| Formula | Case | Functional | Remark | ¹⁷O QCC (C_Q) [MHz] |
|---|---|---|---|---|
| amorphous InGaZnO4 | O atom (bonded to 2 Ga and 1 Zn; 3.51 Å from the defect) at an O vacancy (charge 0; the missing O was bonded to 2 In, 1 Ga and 1 Zn; nearest metals Ga at 1.4 Å, In at 2.0 Å, Zn at 2.5 Å, In at 2.7 Å and Zn at 3.2 Å) | HSE06 on r2SCAN geometries | such values missed their lab check; a learned potential made the glass | 5.22 |